Crystal	Space group	Method	G [GPa]	Young's modulus E [GPa]	Poisson's ratio ν	Mass density [g cm⁻³]	Bulk modulus [GPa]	Universal anisotropy
La3Pt2Si4	C2/m, monoclinic	r²SCAN	51.1	131	0.29	7.61	99.8	0.15
La2Ir4InAs3	P-4m2, tetragonal	r²SCAN	50.7	137	0.35	11.9	154	0.65
C26H26Cu2N8O8	P-1, triclinic	r2SCAN+rVV10	9.3	23.8	0.28	1.70	13.0	5.4
Y2Ni3IrGe4	P-4m2, tetragonal	r²SCAN	60.2	158	0.31	8.61	137	0.48
TmNiAl	P-62m, hexagonal	r²SCAN	37.7	101	0.34	8.16	106	2.4
Y2Pt6Ge	P-3m1, trigonal	r²SCAN	46.2	128	0.38	14.6	177	2.5
Y3ZrAs4	Cmmm, orthorhombic	r²SCAN	63.3	155	0.22	5.84	92.2	0.59
Hf3Rh2Au3	P-62m, hexagonal	r²SCAN	65.4	173	0.33	15.3	165	0.05
CoAl2TeO8	Cmmm, orthorhombic	r2SCAN+U	138	345	0.25	5.41	220	1.2
GeV2S4	C2/m, monoclinic	r²SCAN	44.2	107	0.21	3.93	60.0	0.11
Hf2ZrN2	R-3m	r²SCAN	143	352	0.23	11.2	216	0.18
RbGe3TaO9	P-6c2, hexagonal	r²SCAN	39.6	101	0.27	4.73	70.3	0.26
La3Mo2O10	P1, triclinic	r2SCAN+U	48.3	124	0.29	5.92	92.8	0.55
Rb2CeMnO4	P2/m, monoclinic	r2SCAN+U	36.1	94.3	0.31	5.38	81.2	0.44
BaCaSn	P4/nmm, tetragonal	r²SCAN	17.1	42.8	0.25	4.20	28.4	0.35
(NH4)2NaInF6	Fm-3m, cubic	r²SCAN	23.9	61.9	0.30	3.04	50.7	1.1